Calculated properties

Q: What does ωB97M-V//r2SCAN+rVV10 give for aniline adsorbed on β-Si3N4(0001) with 6.0 OH and 6.0 NH per nm² (coverage 0.67 per nm², intact) (remark: not checked against measurements; the surface is metastable, as it has a lower form)?
A: The adsorption energy (negative if bound) is -0.80 eV.